First-principles data

TiTaB₂ (R3̄m), on the lattice of TiTaC2 by PBE -> electronic density of states near the Fermi level (within about 0.2 eV) 0.320 states/eV per atom, avg. Fermi velocity v_F 7.292 10⁵ m/s, free-carrier plasma energy averaged over all directions 6.619 eV, basal-plane Drude plasma energy ħω_p 6.606 eV, c-axis unscreened plasma energy 6.645 eV, orientationally averaged ρλ figure of merit 8.506 10⁻¹⁶ Ω m²